Simulation summary

## amorphous InGaZnO₄ with a low mass density of 4.75 g cm⁻³, O atom (bonded to 1 Ga and 2 Zn; 3.26 Å from the defect) at an O vacancy (charge 0; the missing O was bonded to 1 Ga and 2 Zn; nearest metals Ga at 1.5 Å, Zn at 1.7 Å, Zn at 2.8 Å, In at 3.1 Å and Ga at 3.6 Å)
DFT (r2SCAN) results
remark: such values missed their lab check; a learned potential made the glass
NQCC C_Q for ¹⁷O: 4.70 MHz
quadrupolar asymmetry parameter η_Q: 0.61